Simulation summary

Within DD-RSH-CAM, Cs2PbBr4 [C2/m] (-1% biaxial strain in the (010) plane) is found to have a calculated smallest direct gap of 5.102 eV. LiZnP [P63mc, #186] was studied in B3LYP, where its calculated smallest direct gap equals 2.470 eV. Within HSE06, Zn2GeO4 [I-42m, #121] is found to have a calculated smallest direct gap of 4.005 eV. Experiment gives Zn2GeO4 (R-3) a band gap of 4.68 eV. Within DD-PBE0, Mg2HgZnSe4 [P3m1, #156] (lattice fixed to that of Mg2HgZnS4) is found to have a calculated smallest direct gap of 2.071 eV. Sc4Ga3N7 [R-3m, #166] (lattice fixed to that of Sc4In3N7) was studied in HSE06, where its calculated smallest direct gap equals 1.874 eV. Within PBEsol, MgSnO3 [Cmcm] is found to have a calculated smallest direct gap of 2.052 eV. InSBr [C2/m] was studied in DD-PBE0, where its calculated smallest direct gap equals 3.610 eV. GaAl2As2Sb [I-4m2, #119] (uniaxial strain ∥ [100]: +2.25%) was studied in HSE06, where its calculated smallest direct gap equals 1.577 eV. B2AsSb [P-4m2, #115] (under +4.5% shear between [100] and [001]) was studied in HSE06, where its calculated smallest direct gap equals 1.381 eV, its energy relative to the unstrained cell equals 12.90 meV/atom and its shear stress equals 5.858 GPa. Within PBE0+SOC, ZnHg4Se5 [I-4m2, #119] is found to have a calculated smallest direct gap of 0.686 eV. Ba3GeSn2O9 [P-3m1, #164] was studied in mBEEF, where its calculated smallest direct gap equals 1.133 eV. ScInCO [R-3m, #166] was studied in HSE06, where its calculated smallest direct gap equals 0.649 eV and its hole mass (harmonic mean over directions) equals 0.300 m_e. Within GW (G0W0@r2SCAN), Ba2Sb2O7 [Imma, #74] (lattice fixed to that of Sr2Sb2O7) is found to have a calculated smallest direct gap of 4.260 eV. HgAl2SeTe3 [P1, #1] was studied in optPBE-vdW, where its calculated smallest direct gap equals 1.084 eV. Within HSE06+D3(BJ), Al2Se5 [C2/m, #12] (uniaxial strain ∥ [010]: -3%) (remark: doubtful: the k-points may have missed a band edge, or a crossing of bands) is found to have a calculated smallest direct gap of 2.307 eV. Within DD-r2SCANH, C2H3AgClN [P21/m] is found to have a calculated smallest direct gap of 5.918 eV. Within HSE06+D3(BJ), Hf2SnS2Se4 [P3m1, #156] is found to have a calculated smallest direct gap of 1.987 eV. InGa2Al2P5 [R3m] was studied in PBE0, where its calculated smallest direct gap equals 2.878 eV. Hg3S2Se [Cmc21, #36] was studied in HSE06, where its calculated smallest direct gap equals 0.251 eV. RbLaIn2Br6 [R3] was studied in HSE06, where its calculated smallest direct gap equals 4.137 eV. Within HSE06, RbAgTl2BrCl3 [Pm, #6] is found to have a calculated smallest direct gap of 3.642 eV. K2TlInCl8 [I-4, #82] (pressure: 1 GPa) was studied in HSE06, where its calculated smallest direct gap equals 3.980 eV. Within PBE0, LiAlS2 [P63/mmc, #194] is found to have a calculated smallest direct gap of 4.038 eV. Hf2SnSiO8 [Cmm2, #35] (lattice fixed to that of Hf2SnTiO8) was studied in r2SCAN, where its calculated smallest direct gap equals 3.078 eV. Al3Ga2PAs4 [Imm2, #44] was studied in PBEsol, where its calculated smallest direct gap equals 1.340 eV. Within HSE06, B7N4P3 [I-4m2, #119] is found to have a calculated smallest direct gap of 1.671 eV. CsPbTlCl6 [P312, #149] (-1% isotropic strain within the (11-20) plane) was studied in HSE06, where its calculated smallest direct gap equals 3.154 eV. Within N12, Ge5Si [Imm2, #44] is found to have a calculated smallest direct gap of 0.432 eV. Within B1WC, Pb2Zn2S3Se [R3m, #160] is found to have a calculated smallest direct gap of 1.944 eV. NaLiCdO2 [C2/m] (+2.25% biaxial strain in the (001) plane) was studied in HSEsol, where its calculated smallest direct gap equals 2.397 eV, its energy relative to the unstrained cell equals 5.293 meV/atom and its mean in-plane stress, positive in tension equals 2.915 GPa. InAl5As3P3 [P3m1, #156] (-3% isotropic strain within the (0001) plane) was studied in PBEsol (remark: doubtful: the gap is so narrow that the bands may be crossed or inverted), where its calculated smallest direct gap equals 1.006 eV. HfSi2C3 [P3m1, #156] was studied in HSE06, where its calculated smallest direct gap equals 1.754 eV.